compound & system & method & remark & transition-state energy relative to the adsorbed reactant [eV] & TS energy shift, covered minus clean surface, gas-referenced [eV] \\
\hline
CH$_{3}$OH* → CH$_{3}$* + OH* on Ir(211) precovered with 12.8 F atoms/nm² & surface cell area 1.09 nm² & r2SCAN+rVV10//rev-vdW-DF2 & the same calculation in rev-vdW-DF2 missed its lab check on clean surfaces' barriers; the barrier may be far too high, as the path may not begin at the reactant's lowest pose & 1.83 & -0.11 \\